Computed values

ZnTe (F-43m), interstitial Ru; r²SCAN+rVV10 (remark: this charge state isn't settled); Bader charge on Ru for defect charge state q = +1: 0.06 e
graphene-adsorbed CHF3 (free-standing sheet, no substrate), molecular adsorption, coverage 0.77 nm⁻²; rev-vdW-DF2//r²SCAN+rVV10 (remark: not checked against measurements); E_ad (negative values indicate attraction to the surface): -0.18 eV